Calculated properties

Formula & Symmetry & System & Method & Remark & Result \\
\hline
W on Ti sites of the (011) twin boundary in the C54 polymorph of TiSi$_2$ & - & 3.53 solutes/nm², a < b < c setting & r2SCAN + Landauer transport & this method missed its lab check on pure metals' clean boundaries; the solute hardly binds there; the solute's site lies off the boundary plane; may not be converged & solute contribution to the specific grain boundary resistance 0.568 fΩ m²; ASR (area-specific resistance) 1.39 fΩ m²; R̄ 46.0 %; areal Landauer conductance 0.3300 ×10¹⁵ S/m² \\
aqueous half-reaction [SnCl2(H2O)4]²⁺ + 2 e⁻ ⇌ [SnCl2(H2O)2] + 2 H2O & - & - & PBE0-D3(BJ)/SMD//B3LYP-D4 with no outer waters and a literature proton hydration energy & the same calculation in ωB97M-V/SMD missed its lab check; the method's mean absolute error on like measurements is 0.38 V & standard reduction potential on the SHE scale 0.90 V \\
bare Co(0001) & - & reaction CoCp2 → Co(C5H5)* + C5H5* (CoCp2 = bis(cyclopentadienyl)cobalt) at a full inhibitor layer of acetylacetone (enol) (bound by Hacac → C5H7O2* + ½ H2; 2.7 per nm²), 1.47 nm² cell, gas at 10 Pa & transition-state theory on optB88-vdW//r2SCAN+rVV10 & not checked against measurements; a structure isn't fully relaxed; a surface atom is drawn up, over an unknown barrier; from a constrained structure, not a true saddle; the final products' energy is unknown; the inhibitors move aside, over an unknown barrier; with estimated vibrations & common logarithm of the net per-site reaction rate in s⁻¹ at 150 °C, competition from other reactions ignored -49.4; common logarithm of the net per-site reaction rate in s⁻¹ at 250 °C, competition from other reactions ignored -40.2; common logarithm of the net per-site reaction rate in s⁻¹ at 350 °C, competition from other reactions ignored -34.0 \\
the gas-phase reaction As(iBu)Cl2 → AsCl2 + iBu & - & - & a collision-limit estimate on ωB97M(2)//PBE0-D3(BJ) & not checked against measurements & common logarithm of an upper bound on the high-pressure-limit rate constant in s⁻¹ at 200 °C -9.6; common logarithm of an upper bound on the high-pressure-limit rate constant in s⁻¹ at 300 °C -4.4; common logarithm of an upper bound on the high-pressure-limit rate constant in s⁻¹ at 400 °C -0.8 \\
aqueous oxidation of the Si-Si bond of SiH2(OH)-SiH2BH3⁻ (a cluster model of boron-doped silicon) by peracetic acid & - & 3 additional explicit water molecules, 1 M etchant, stepwise oxidation & ωB97M-V/SMD//B3LYP-D4 & this method missed its lab check; the change with temperature is unreliable & largest free energy barrier at 80 °C measured from the reactants or any preceding minimum 108.4 kJ mol⁻¹; base-10 logarithm of the per-bond Eyring rate in s⁻¹ at 80 °C and an etchant concentration of 1 mol L⁻¹ -3.2 \\
amorphous In-Ga-Zn-O (In:Ga:Zn = 1:3:2) & - & H atom (neighbours Ga at 1.65 Å (which has 3 O), Ga at 1.85 Å (3 O); nearest O at 2.70 and 2.74 Å) at an O vacancy holding one H (charge +1; as H on metal; the missing O was bonded to 3 Ga; nearest metals Ga at 1.7 Å, Ga at 2.0 Å, Ga at 2.2 Å, Ga at 3.5 Å and Ga at 3.5 Å) & HSE06 on r2SCAN geometries & such values missed their lab check, which had only other elements; a learned potential made the glass & NQCC C_Q for ²H 0.063 MHz; electric field gradient asymmetry parameter 0.43 \\
nitrogen substituting for oxygen in amorphous InGaZnO$_4$ & - & where the host O had bonds of 1.89 Å to Ga, 1.95 Å to Zn and 2.12 Å to In & HSE06 hybrid DFT & a learned potential made the glass; not checked against measurements, and a related check on crystals missed; a single hole may be bound too weakly; one site in one model; includes a lasting rearrangement of the glass & (+1/0) charge transition level below the CBM 0.94 eV; (+1/0) charge transition level above the VBM 1.47 eV \\
TiN(001)/a-Al$_2$O$_3$/TiN(001) stack with 5.2 extra O atoms per nm² & - & added O atom (bonded to 4 Ti at 1.90 to 1.91 Å; 3.2 Å into the electrode from the electrode's outer plane) at interstitial O (3.2 Å into the electrode from the electrode's outer plane) in a stack & r2SCAN meta-GGA & one small model of the interface; the stack has a lower, rebuilt form & Bader partial charge q of oxygen (ground state) -1.15 e \\
reaction H2O* + O* → 2 OH* on N-terminated ε-TaN(10-11) & - & - & rev-vdW-DF2 & this method missed its lab check & activation barrier from reactants adsorbed at infinite separation 0.40 eV \\
3C-SiC (space group F-43m) doped with 1.5×10²¹ cm⁻³ Ga occupying 3.12% of the Si sites & - & regularly spaced neutral dopants, constrained to the pristine r2SCAN cell, no SO coupling & TASK on r2SCAN geometries & not checked against measurements & energy shift upon doping of the lowest component of the split valence band maximum -0.632 eV; spectral weight carried by the lowest component of the split valence band maximum 9 %; shift of the second-lowest VBM sublevel (doped − undoped) 0.139 eV; VBM spectral weight (second split component from the bottom) 89 % \\
(100) slab in vacuum with 8 cation layers cleaved from bulk rock-salt MgO (space group Fm-3m) & - & clean slab & r2SCAN on r2SCAN+rVV10 geometries & not checked against measurements & surface energy γ (mean of both faces) 1.10 J/m²; energy relative to the bulk rock salt (Fm-3m) phase 150.0 meV per cation; absolute vacuum-level difference between the two surfaces 0.00 eV \\
WSi2 & I4/mmm & Ni on Si's site, rich limits set by the pure elements or spontaneous vacancies, ignoring other compounds & RPBE on r2SCAN geometries & not checked against measurements; may not be converged with the cell's size & heat of solution of bulk nickel at the W-rich limit 0.51 eV; heat of solution of bulk nickel at the Si-rich limit 0.96 eV \\
bond cleavage in SiCl$_2$SiCl$_3$* to yield SiCl$_3$* and SiCl$_2$* on the Si-terminated TiSi(210) slab (bulk cell with b < c < a) & - & - & harmonic transition-state theory on RPBE//rev-vdW-DF2 & an earlier saddle may be higher & log10 of the rate constant of the forward reaction in s⁻¹ at 200 °C 2.9; log10 of the rate constant of the forward reaction in s⁻¹ at 300 °C 4.5; log10 of the rate constant of the forward reaction in s⁻¹ at 400 °C 5.7; log10 of the reverse rate coefficient in s⁻¹ per surface site at 300 °C, for unit coverages of the reacting species 2.0 \\
the aqueous conversion of [Ni(C5H10NO2S)(H2O)3]⁺ (octahedral, triplet, ligand bound by 1 amine N, 1 carboxyl O and 1 thioether S) to [Ni(C5H10NO2S)(H2O)4]⁺ (octahedral, triplet, ligand bound by 1 amine N and 1 thioether S) & - & balanced by liquid water; ligand, in any protonation state: L-methioninate & r2SCAN-D4/SMD//B3LYP-D4 with no outer waters & not checked against measurements & ΔG°(25 °C) 29.2 kJ mol⁻¹ \\
HZO & P2$_1$, No. 4 & Sb$_{Hf}$ center, ordered compound, μ$_i$ set to the pure elements & rev-vdW-DF2 with HSE06 band edges & not checked against measurements & defect formation energy with E$_F$ halfway between the VBM and CBM 7.43 eV; defect charge state q (E$_F$ at midgap) 1 e \\
gaseous HfF(NH3)⁺ & - & cation of: amminefluorohafnium & ωB97M-V//ωB97X-D3(BJ) & spin-contaminated & ground-state 2S + 1 value 1 \\
NH adsorbed on Ru(0001) & - & - & rev-vdW-DF2 & this method missed its lab check & formation energy (reference species: NH$_3$(g), H$_2$(g)) -0.81 eV \\
NiAl & Pm-3m & interstitial Cl, most stable site, Cl next to 2 Ni and 2 Al, Cl taken from Cl2 gas & r2SCAN meta-GGA & not checked against measurements; the small cell strains the interstitial, raising its energy & energy of solution ΔE$_{sol}$ (ZPE not included) 5.75 eV; zero-point-corrected energy of solution ΔE$_{sol}$ 5.80 eV \\
wurtzite Al$_{0.67}$Sc$_{0.33}$N(0001) capacitor with short-circuited Pd(111) electrodes & - & 8 cation layers, cation-ordered alloy with the minority species in zigzag chains, face-centered cubic Pd strained into lattice match with the film, sharp-interface monodomain model, layers indexed from the interface at the tail of P & r2SCAN+rVV10 & not checked against measurements & N(E$_F$) in cation plane 7 0.0095 per eV per cation; N(E$_F$) in cation plane 8 0.016 per eV per cation \\
bare Pt(111) slab & - & reaction MoF6 → MoF5* + F*, in-plane cell area 1.07 nm², pressure of the gas 10 Pa & transition-state theory on optB88-vdW//r2SCAN+rVV10 & r2SCAN+rVV10 missed its lab check on sticking probabilities; a higher saddle may lie on the way; its electronic state is in doubt & log10(k$_{rev}$/s⁻¹) at 250 °C 10.9 \\
B at the Σ3(110) twist GB in bcc Mo & - & interstitial dopant, areal concentration 1.19×10¹⁸ m⁻² & r2SCAN + Landauer transport & this method missed its lab check on pure metals' clean boundaries; may not be converged & solute contribution to the specific grain boundary resistance 0.023 fΩ m²; ASR (area-specific resistance) 0.783 fΩ m²; R̄ 47.5 %; areal Landauer conductance 0.6069 ×10¹⁵ S/m² \\
the gas-phase oxidative addition WCp2 + NH3 → WH(NH2)Cp2 & - & - & r2SCAN-D4//ωB97X-D3(BJ) & the same calculation in ωB97M-V missed its lab check on activation energies; strong spin-orbit coupling is left out & 298 K activation enthalpy for the singlet channel measured from the separated-reactant asymptote 21.1 kJ mol⁻¹ \\
bare anatase TiO2(101) & - & ordered monolayer of the sulfonic acid C8H18O3S (R-SO3H → RSO3* + H*, R = octyl, H* on a surface anion) & rev-vdW-DF2 & not checked against measurements; a small difference, which magnifies errors & ΔE$_{rxn}$ per additional molecule for a coverage change from 2.58 to 3.45 nm⁻² (exothermic if negative) -2.2 eV; ΔE$_{rxn}$ per additional molecule for a coverage change from 3.45 to 5.17 nm⁻² (exothermic if negative) -1.4 eV \\
an isolated pair of neutral S and Ar atoms & - & lowest electronic state found, relative to the separate atoms & scalar-relativistic Hartree-Fock & not checked against measurements & interaction energy ΔE$_{int}$ at 1 Å 86.05 eV; interaction energy ΔE$_{int}$ at 1.1 Å 55.41 eV; interaction energy ΔE$_{int}$ at 1.2 Å 35.81 eV; interaction energy ΔE$_{int}$ at 1.3 Å 23.39 eV; interaction energy ΔE$_{int}$ at 1.4 Å 15.54 eV; interaction energy ΔE$_{int}$ at 1.5 Å 10.59 eV \\
amorphous In-Ga-Zn-O (In:Ga:Zn = 1:1:2) & - & Zn atom (bonded to 4 O; 3.12 Å from the defect) at an O vacancy holding one H (charge -1; as H on metal; the missing O was bonded to 1 In, 1 Ga and 2 Zn; nearest metals In at 1.7 Å, In at 2.1 Å, Zn at 2.2 Å, Ga at 2.7 Å and Zn at 3.2 Å) & r2SCAN meta-GGA & not checked against measurements; a learned potential made the glass; metals trap two of the electrons, and in HSE06 such forms are almost never as stable as charge +1; includes a lasting rearrangement of the glass; without the cell's charged background, about 0.2 eV higher per unit of positive charge; with the core hole its sign may differ & initial-state Zn 1s core-level binding energy shift relative to the Zn average in the defect-free film -0.30 eV; initial-state ΔBE(Zn 1s) vs. the same atom without the defect 0.23 eV \\
(100) face of HfN with no adsorbed species & - & recoil ejection of N from the surface, T = 0 K, cell area A = 0.82 nm², outward recoil ⊥ surface, outermost N bound to 5 substrate Hf atoms & RPBE on r2SCAN geometries & not checked against measurements & energy cost of removing a neutral nitrogen atom with all atomic positions fixed 8.09 eV \\
polar orthorhombic (Pca21) HfO2 with Eu on 6.25% of the cation sites and compensating vacancies on 1.56% of the O sites & - & stress-free, one quasi-random Hf30Eu2O63 cell, single domain, axis 1 the long one and 3 along the polarization as counted from fluorite & DFT-LDA & not checked against measurements & piezoelectric modulus e$_{33}$ -1.50 C/m2; piezoelectric modulus e$_{31}$ -1.10 C/m2; piezoelectric modulus e$_{32}$ -1.38 C/m2; piezoelectric modulus e$_{15}$ -0.12 C/m2; piezoelectric modulus e$_{24}$ 0.68 C/m2 \\
gas-phase dissociative ionization e⁻ + Ga(acac)3 → Ga(acac)2⁺ + acac + 2 e⁻ & - & acac: acetylacetonato & ωB97M-V//ωB97X-D3(BJ) & not checked against measurements & thermochemical threshold at 0 K 8.74 eV \\
one Au atom on a free-standing h-BN monolayer with a four-atom vacancy (one B atom plus its three nearest neighbors removed) & - & transition-state structure for through-plane migration across the sheet & r2SCAN+rVV10 & - & absolute out-of-plane displacement from the sheet mid-plane 0.78 Å; q$_{Bader}$(Au) -0.64 e; local magnetic moment on the Au atom from Hirshfeld partitioning 0.44 μ_B; net spin magnetization 1 μ_B; minimum Au–B distance 2.06 Å; distortion energy of the sheet 1.33 eV \\
zirconium triiodide & P6$_3$/mcm, No. 193 & - & optB88-vdW//rev-vdW-DF2 & not checked against measurements; has imaginary modes & ΔG$_f$(200 °C) from Zr(s) and I2(g, 1 bar), harmonic approximation -1.038 eV/atom; ΔG$_f$(300 °C) from Zr(s) and I2(g, 1 bar), harmonic approximation -0.980 eV/atom; ΔG$_f$(400 °C) from Zr(s) and I2(g, 1 bar), harmonic approximation -0.923 eV/atom \\
HfO$_2$ (Pca2₁) & - & film orientation (001), biaxial strain -2%, domain state: single, tensor axes: 1 = long axis, 3 = P direction from the fluorite reference & r2SCAN meta-GGA & not checked against measurements & d$_{33}$,f along the film normal -1.47 pm/V \\
tantalum & Im$\bar{3}$m, No. 229 & vacancy-assisted W migration, substituting for Ta, as a complex with a vacant Ta site & PBEsol on r2SCAN geometries & not checked against measurements & activation energy for migration in three dimensions 1.52 eV; highest transition-state energy among the impurity hops, referenced to the ground-state impurity–vacancy complex 1.52 eV; binding energy of the solute–vacancy pair (positive values mean binding) 0.10 eV \\